Calculated properties

optB88-vdW//rev-vdW-DF2 predicts that SiH3Cl adsorbed on Si-terminated PtSi(011) (axes b < a < c) precovered with 17.7 Pt per nm² (1.58 nm² cell) (remark: the same calculation in rev-vdW-DF2 missed its lab check on clean surfaces; an adsorbed state may be short-lived; it may split as it lands) has an adsorption energy (negative if bound) of -0.64 eV.
HSE06-D3//r2SCAN+rVV10 gives EtSH adsorbed on diamond(111), with one H on each top C atom (associative (non-dissociative) adsorption at 1.14 nm⁻²) (remark: not checked against measurements) an adsorption energy (negative if bound) of -0.34 eV.
r2SCAN+rVV10 predicts that BF3 adsorbed on fluorinated bixbyite In2O3(111) with 3.4 bridging F per nm² (associative (non-dissociative) adsorption at 0.56 nm⁻²) (remark: not checked against measurements) has an adsorption energy (negative if bound) of -1.88 eV.
rev-vdW-DF2 gives SiH2I2 on Si-terminated C54 TiSi2(111) with 5.9 preadsorbed I atoms per nm² (lateral cell area: 1.36 nm²) (remark: this method missed its lab check on clean surfaces; the layer has a lower arrangement that the search missed) an adsorption energy (negative if bound) of -0.52 eV.
r2SCAN+rVV10//rev-vdW-DF2 gives Ni(CH2CHCH2)2 adsorbate on delta-Ni2Si(100) indexed with b < a < c, Ni termination, precovered with Si at 13.4 nm⁻² (lateral cell area: 1.05 nm²) (remark: the same calculation in rev-vdW-DF2 missed its lab check on clean surfaces; the surface itself rearranges) an adsorption energy (negative if bound) of -3.51 eV.
RPBE//rev-vdW-DF2 gives Al(iPr-amd)Cl2 adsorbed on the aluminum-terminated NiAl(100) slab (iPr-amd: N,N'-diisopropylacetamidinate) (remark: the same calculation in rev-vdW-DF2 missed its lab check) an adsorption energy (negative if bound) of -0.11 eV and a formation energy (against Al(s), CH4(g), NH3(g), HCl(g) and H2(g)) of 4.85 eV.
vdW-DF2 predicts that ZrCp(NMe2)3 adsorbed on bare θ-TaN(0001), ending in Ta (associative (non-dissociative) adsorption at 1.12 nm⁻²) (remark: the same calculation in r2SCAN+rVV10 missed its lab check; partly dissociated, with a bond stretched by over 18%; the surface is metastable, as it has a lower form; at best metastable, as a reacted form is lower in r2SCAN+rVV10) has an adsorption energy (negative if bound) of -2.24 eV.
RPBE-D3//r2SCAN+rVV10 predicts that atomic N adsorbed on α-quartz SiO2(10-10) with 7.6 vicinal silanols per nm² (coverage of 0.76 × 10¹⁴ cm⁻²) (remark: the same calculation in r2SCAN+rVV10 missed its lab check; at best metastable, as a reacted form is lower in r2SCAN+rVV10; a bond of the surface opens) has an adsorption energy (negative if bound) of -0.39 eV and an adsorption energy (against half a free N2 molecule) of 4.67 eV.
r2SCAN+rVV10 predicts that BCl3 on clean ZrN(100) (associative (non-dissociative) adsorption at 0.73 nm⁻²) (remark: this method missed its lab check) has an adsorption energy (negative if bound) of -3.08 eV.
r2SCAN+rVV10 gives bare m-ZrO2(-111) with adsorbed CH3F (associative (non-dissociative) adsorption at 0.75 nm⁻²) (remark: not checked against measurements) an adsorption energy (negative if bound) of -0.75 eV.
RPBE//rev-vdW-DF2 gives Cu(hfac)(vtms) adsorbed on Al-terminated θ-CuAl2(001) precovered with 5.5 C2H5 per nm² (1.83 nm² cell, hfac: hexafluoroacetylacetonate, vtms: vinyltrimethylsilane, SiC5H12) (remark: the same calculation in rev-vdW-DF2 missed its lab check on clean surfaces; the surface itself rearranges; it may split as it lands) an adsorption energy (negative if bound) of 0.43 eV.
r2SCAN+rVV10 in VASP predicts that SiHMe3 adsorbed on fluorinated rutile SnO2(110), with 4.7 terminal F and 4.7 bridging F per nm² (associative (non-dissociative) adsorption at 0.78 nm⁻²) (remark: not checked against measurements; depends on the slab's thickness; at best metastable, as a reacted form is lower in r2SCAN+rVV10) has an adsorption energy (negative if bound) of -0.54 eV.
optB88-vdW//rev-vdW-DF2 predicts that Mo((CH3)3CN)2Cl2 adsorbed on Mo(110) precovered with 11.4 H per nm² (lateral cell area: 1.75 nm²) (remark: the same calculation in rev-vdW-DF2 missed its lab check on clean surfaces) has an adsorption energy (negative if bound) of -4.25 eV.
rev-vdW-DF2 predicts that Si2H6 on Ir(111) precovered with C5HF6O2 (hfac) at 1.9 per nm² (1.61 nm² cell, hfac: hexafluoroacetylacetonate) (remark: this method missed its lab check on clean surfaces; an adsorbed state may be short-lived; only a state on top of the layer, and a chemisorbed one may have been missed; it may split as it lands) has an adsorption energy (negative if bound) of -0.34 eV.
vdW-DF2 gives Ru(EtCp)2 adsorbed on bare Pd(111) (coverage 0.95 per nm², intact) (remark: the same calculation in r2SCAN+rVV10 missed its lab check; partly dissociated, with a bond stretched by over 18%) an adsorption energy (negative if bound) of -0.46 eV.
r2SCAN+rVV10 gives PH3 adsorbed on Ge(111), with one H on each top Ge atom (coverage 0.80 per nm², intact) (remark: not checked against measurements) an adsorption energy (negative if bound) of -0.13 eV.
optB88-vdW//rev-vdW-DF2 gives adsorbed O2 on Ru(0001) with preadsorbed CO at 9.8 per nm² (lateral cell area: 1.02 nm²) (remark: the same calculation in rev-vdW-DF2 missed its lab check on clean surfaces) an adsorption energy (negative if bound) of -1.90 eV.
rev-vdW-DF2//r2SCAN+rVV10 predicts that SiMe4 adsorbed on Si0.5Ge0.5(100), with OH on each dimer's Si and H on its Ge, on alternate sides of the row (associative (non-dissociative) adsorption at 0.82 nm⁻²) (remark: not checked against measurements; one random arrangement of the alloy) has an adsorption energy (negative if bound) of -0.38 eV.
r2SCAN+rVV10//rev-vdW-DF2 predicts that Al(CH3CH(CH2)CH3)2Cl adsorbed on Al/Cu-terminated η2-CuAl(001) (axes b < c < a) (remark: the same calculation in rev-vdW-DF2 missed its lab check) has an adsorption energy (negative if bound) of -2.08 eV and a formation energy (against Al(s), CH4(g), HCl(g) and H2(g)) of 2.54 eV.
RPBE//rev-vdW-DF2 gives RuCl4 adsorbed on the Al-terminated RuAl(100) surface precovered with 14.9 Al atoms/nm² (lateral cell area: 1.07 nm²) (remark: the same calculation in rev-vdW-DF2 missed its lab check on clean surfaces; an adsorbed state may be short-lived; the layer is metastable) an adsorption energy (negative if bound) of -4.36 eV and a change in adsorption energy from the clean surface (positive if weaker) of 1.14 eV.
r2SCAN+rVV10 gives trisilylamine adsorbed on GaN(0001), with NH2 on three in four of the top Ga atoms and NH3 on the rest (associative (non-dissociative) adsorption at 0.95 nm⁻²) (remark: not checked against measurements; the slab has an unscreened polarization field) an adsorption energy (negative if bound) of -0.51 eV.
vdW-DF2 predicts that BCl3 on clean IrO2(110) (associative (non-dissociative) adsorption at 0.83 nm⁻²) (remark: the same calculation in r2SCAN+rVV10 missed its lab check; the thin slab distorts; at best metastable, as a reacted form is lower in r2SCAN+rVV10) has an adsorption energy (negative if bound) of -1.33 eV.
RPBE//rev-vdW-DF2 predicts that SiCl4 adsorbed on Si-terminated MnP-type RhSi(011) (axes b < a < c) precovered with 12.6 Si per nm² (1.58 nm² cell) (remark: the same calculation in rev-vdW-DF2 missed its lab check on clean surfaces; the search may have missed a lower arrangement of the layer) has an adsorption energy (negative if bound) of 0.26 eV and a change in adsorption energy from the clean surface (positive if weaker) of -0.02 eV.
RPBE//rev-vdW-DF2 gives Rh(hfac)(CO)2 adsorbed on Rh(111) precovered with 2.5 CH3 per nm² (1.57 nm² cell, hfac: hexafluoroacetylacetonate) (remark: the same calculation in rev-vdW-DF2 missed its lab check on clean surfaces; the search may have missed a lower arrangement of the layer) an adsorption energy (negative if bound) of -0.44 eV and a change in adsorption energy from the clean surface (positive if weaker) of -0.03 eV.